| Crystal | Symmetry | Method | Fully spin-polarised energy range at the top of the valence band [eV] | E_CBM(opposite spin) − E_CBM [eV] |
|---|---|---|---|---|
| pyrochlore Mn2O7Tl2 | - | r2SCAN+U | 0.18 | 1.19 |
| ZnUF6 | C2/m | r2SCAN+U | 2.81 | 0.77 |
| CrLaMg2N4 | Pmn21, #31 | r2SCAN | 1.58 | 0.79 |
| F6MnSn2 | C2/c, #15 | r2SCAN+U+rVV10 | 0.38 | 0.19 |
| LiO7P2W | P21, #4 | r2SCAN+U | 2.27 | 0.31 |
| NaCoGaF6 | P-31c | r2SCAN+U | 0.88 | 0.45 |
| AmCl5Rb2 | Pnma, #62 | r2SCAN+rVV10 | 1.29 | 2.58 |
| EuGa2As2O7 | R32 | r2SCAN | 3.79 | 0.05 |
| C14H20CoSi2 | P21, #4 | r2SCAN+rVV10 | 1.41 | 0.54 |
| Cu3F12RuTl2 | C2/m, #12 | r2SCAN+U | 0.67 | 0.78 |
| KCeTe4 | P4/nbm | r2SCAN+rVV10 | 0.01 | 0.12 |
| Ag6F8Ni | R-3, #148 | r2SCAN+U | 0.07 | 0.02 |